First-principles data

HCl on the bare In$_2$O$_3$(111) surface, bixbyite structure, adsorbed as the whole molecule, 0.56 per square nanometre / RPA+rSE@PBEsol//r2SCAN+rVV10 (remark: not checked against measurements; at best metastable, as a reacted form is lower in r2SCAN+rVV10) / ΔE$_{ads}$ (negative means binding) -0.36 eV
the second intermediate in the aqueous cleavage of the Zr-O bond of Zr(OH)3-OSi(OH)3 (a cluster model of a silicate of Zr) by F⁻, 3 further explicit waters, etchant at 1 mol/L, a path on which the metal first binds the new group; at this point: with the bond whole and a new group other than water on the metal / ωB97M-V/SMD//B3LYP-D4 / Zr-O WBO (bond to leaving group) 0.24 / IAO net charge q(Zr) of the central atom 1.75 e / IAO charge q(O) of the leaving atom -0.88 e / Wiberg bond order (WBO) of the new zirconium–fluorine bond 0.60
intermediate in the aqueous cleavage of the Hf-N bond of Hf(OH)3-NHHf(OH)3 (a cluster model of the oxidised surface of a nitride of Hf) by HCl, 3 further explicit waters, etchant at 1 mol/L, its parts already together, a path on which the metal first binds the new group; at this point: with the bond whole and a new group other than water on the metal / ωB97M-V/SMD//B3LYP-D4 / Hf-N WBO (bond to leaving group) 0.49 / IAO net charge q(Hf) of the central atom 1.60 e / IAO charge q(N) of the leaving atom -0.98 e / Wiberg bond order (WBO) of the new hafnium–chlorine bond 0.63
the gas-phase dissociative ionization e⁻ + Ru(C4H6)(CO) → Ru(CO)⁺ + 1,3-C4H6 + 2 e⁻, ligand: butadiene / CCSD(T)//ωB97X-D3(BJ) (remark: not checked against measurements; a large triples correction) / 0 K thermochemical threshold energy 10.30 eV
clean AlN(10$\bar{1}$0) surface, F atom (in F3Si; bonded to Si, and to Al of the surface) of reacted SiF4 (split into F3Si (on Al and N) and F (on Al)), adsorbed at a surface density of 1.08 × 10¹⁴ per cm² / r2SCAN ΔSCF on r2SCAN+rVV10 geometries (remark: not checked against measurements; other products may be lower) / F 1s binding energy shift relative to F bonded to Si in gas-phase SiF$_4$ -1.60 eV / initial-state contribution to the F 1s core-level shift relative to F bonded to Si in gas-phase SiF$_4$ 0.53 eV / final-state contribution to the F 1s core-level shift relative to F bonded to Si in gas-phase SiF$_4$ -2.13 eV
neutral Sr atom interacting with a neutral Os atom in vacuum, lowest state found, referenced to the free atoms / scalar-relativistic MP2 (remark: not checked against measurements; lacks spin-orbit coupling, which matters here) / interaction energy at a separation of 1.1 Å 138.2 eV / interaction energy at a separation of 1.2 Å 85.33 eV / interaction energy at a separation of 1.3 Å 52.29 eV / interaction energy at a separation of 1.4 Å 31.39 eV / interaction energy at a separation of 2 Å 0.096 eV
wz-AlN with a cation-site In concentration of 8.33%, (0001) thin film under -3% biaxial strain, one quasirandom Al$_{44}$In$_4$N$_{48}$ supercell / r2SCAN+rVV10 (remark: not checked against measurements) / ε$_{11}$^S (static, ⊥ c) 7.64 / static dielectric tensor component ε$_{33}$ at fixed strain 8.97
LaRuGe$_3$ in I4mm, #107, at the r2SCAN equilibrium geometry / HSE06 / Fermi velocity averaged over the Fermi surface 6.98 ×10⁵ m/s